| crystal | symmetry | case | functional | remark | result |
|---|---|---|---|---|---|
| Mo4 Nb1 Ti1 | F-43m | - | SevenNet-0 (machine-learned potential) | - | modulus of rigidity (Hill average) 25.37 GPa; VRH Young's modulus 72.74 GPa; single-crystal elastic constant C11 204.7 GPa; single-crystal elastic constant C12 171.4 GPa; single-crystal elastic constant C44 33.64 GPa; Poisson's ratio (Hill) 0.434 |
| Cu3 K3 Sb2 | R-3m | - | PET-OMAD-S (machine-learned potential) | - | K$_{0}$ 22 GPa |
| HfMnCoRh | F-43m | - | GGA-PBEsol | - | K$_{0}$ 184 GPa |
| Cu2TiSe3 | C2/m | - | r2SCAN meta-GGA | - | ΔH$_{f}$ -0.8 eV/atom |
| C2 N2 Ta1 Zr3 | R-3m | (0001) in-plane biaxial strain of +3% | HSE06 hybrid DFT | - | average volume per atom 12 Å^3/atom |
| Bi1 Ge2 Sb1 Te5 | R3m | - | DFT-LDA | without LO-TO splitting | top zone-centre optical mode 186 cm⁻¹ |
| Be1 Bi2 Cs1 K3 | R3m | - | HSE06 hybrid DFT | - | ΔH$_{f}$ -0.3 eV/atom |
| Al3 Ru1 Ta2 | R-3m | - | PET-OMAD-S (machine-learned potential) | - | softest optical mode frequency at q = 0 (negative if unstable) 84.85 cm⁻¹ |
| Al2 Ge1 S1 | I-42d | ε$_{biax}$ = -1.5% in the (110) plane, all other strains zero | r2SCAN meta-GGA | - | softest optical mode frequency at q = 0 (negative if unstable) 99.62 cm⁻¹ |
| La2 S1 Se1 Te1 | P2/m | - | rVV10 | - | K$_{0}$ 29 GPa |
| Hg4CdSe2Te3 | Imm2 | - | DFT-LDA | - | ΔH$_{f}$ -0.2 eV/atom |
| As1 I1 Sn2 | R-3m | - | r2SCAN meta-GGA | - | ΔH$_{f}$ -0.2 eV/atom |
| Ba2 Ir1 O6 Zn1 | Fm-3m | P = 3 GPa | GGA-PBEsol | not the ground state; without LO-TO splitting | top zone-centre optical mode 748 cm⁻¹ |
| Nb2 Ti6 V1 Zn3 | Cmmm | (001) in-plane biaxial strain of -2.4% | r2SCAN+SOC | - | average volume per atom 16 Å^3/atom |
| Mo1 S3 Ta1 Te1 | P3m1 | ε$_{biax}$ = +2% in the (0001) plane, all other strains zero | r2SCAN+rVV10 | doubtful: a missing or small moment may come from starting with too little spin, or none | net magnetic moment μ 0.0 Bohr magnetons per atom |
| Ce4Mn4SiGe3 | I4mm | at 10 GPa | r2SCAN meta-GGA | - | calculated band gap 0.0 eV |